Simulation summary

| compound | symmetry | system | method | remark | result | measured |
|---|---|---|---|---|---|---|
| Ba1 Ga2 Te4 | Cccm, No. 66 | - | r2SCAN+SOC | - | ΔEf -0.9 eV atom⁻¹ | - |
| GaInAs2 | R-3m | - | PET-MAD-S 1.6 (machine-learned potential) | - | volume per atom 21 Å3/atom | - |
| Ta4W3 | I4/mmm | - | DFT-r2SCAN | - | electronic density of states near the Fermi level (within about 0.2 eV) 0.870 states/eV per atom; GH 65.74 GPa; Young's modulus (Voigt–Reuss–Hill average) 181.2 GPa; elastic stiffness coefficient c11 352.2 GPa; elastic stiffness coefficient c12 198.1 GPa; elastic stiffness coefficient c13 192.7 GPa | - |
| Cd1 Hg1 Mg1 S3 | Imm2, No. 44 | - | DFT (LDA) | - | harmonic mean of the directional hole effective masses 0.302 m_0 | - |
| O2 Sn1 | Pbca, No. 61 | (001) in-plane biaxial strain of +1.5%, no out-of-plane cell relaxation | SevenNet-l3i5 (machine-learned potential) | - | strain energy 5.919 meV per atom; mean in-plane stress σ∥ (positive = tensile) 4.680 GPa | - |
| PtRh | Pmmn | - | DFT-r2SCAN | - | volume per atom 15 Å3/atom | - |
| Cu1 Hf3 Mg2 | P4/mmm, No. 123 | - | DFT-PBEsol | - | calculated electronic band gap 0.0 eV | - |
| RbLiGa2S4 | I-4 | - | DFT-HSE06 | - | lattice parameter a 6.491 Å; cell parameter along the c axis 9.126 Å; mass density 3.110 g cm⁻³; average nearest-neighbour interatomic distance 2.441 Å; maximum distance from Ga to its first-shell neighbors 2.317 Å | - |
| K1 La1 Se2 | P6_3/mmc, No. 194 | - | SevenNet-0 (machine-learned potential) | - | volume per atom 33 Å3/atom | - |
| Ga2 Sb1 Se2 Te2 | Cm, No. 8 | - | DFT-PBEsol | - | ΔEf -0.2 eV atom⁻¹ | - |
| Cd2 K1 Mg2 P3 | R-3m, No. 166 | - | DFT-PBEsol | - | elastic stiffness coefficient c13 16.33 GPa; elastic stiffness coefficient c33 60.95 GPa; elastic stiffness coefficient c44 23.08 GPa; Hill-averaged Poisson ratio 0.233; longitudinal sound speed in the polycrystalline material 4.741 km/s; polycrystalline shear wave velocity 2.799 km/s | - |
| Mg3 Nb2 O8 | C2/m, No. 12 | -4.5% strain along the [001] axis, no transverse cell relaxation | DFT-HSE06 | without LO-TO splitting | highest-frequency Γ mode without LO–TO splitting 893 cm-1 | - |
| Ag1 Al1 Te2 | P3m1, No. 156 | - | EV93 | - | calculated smallest direct gap 0.760 eV | Ag1 Al1 Te2 (I-42d): band gap = 2.27 eV |
| Li2CdSiSe2STe | Cm | - | DFT-PBEsol | - | static dielectric constant 9 | - |
| Cu2 O2 Pb1 S2 Sr1 | P3m1, No. 156 | - | DFT (LDA) | - | electronic density of states near the Fermi level (within about 0.2 eV) 0.754 states/eV per atom | - |
| D1a WNi4 | - | +2.4% uniaxial strain parallel to [110] | DFT-r2SCAN | without LO-TO splitting | highest-frequency Γ mode without LO–TO splitting 270 cm-1 | - |
| Al2 Hf1 O6 Sr1 | R3, No. 146 | - | DFT-HSE06 | - | calculated smallest direct gap 6.495 eV | - |
| V2Fe | P-3m1 | - | HISS | - | volume per atom 12 Å3/atom | - |
| Cs1 Na2 Rb1 Se2 | P4mm, No. 99 | - | DFT-PBEsol | - | θD from elastic constants 174.0 K | - |
| Mg1 O2 S2 Zn3 | C2, No. 5 | - | MACE-MPA-0 (machine-learned potential) | - | B0 80 GPa | - |
| In1 O4 Sb1 | F-43m, No. 216 | - | SevenNet-0 (machine-learned potential) | without LO-TO splitting | highest-frequency Γ mode without LO–TO splitting 918 cm-1 | - |
| Al2 As4 Be1 Si1 | I-42m, No. 121 | - | DFT-PBEsol | - | conduction-band effective mass 0.35 m_0 | - |
| rutile-type RuO2 | - | +1.5% strain along the [100] axis, no transverse cell relaxation | DFT-PBEsol | - | ρ(300 K) 43 micro-ohm cm | unstrained RuO2 (rutile, P42/mnm): resistivity = 35 μΩ cm (300 K) |
| FrRuF6 | R-3m | - | DFT-HSE06 | - | volume per atom 20 Å3/atom | - |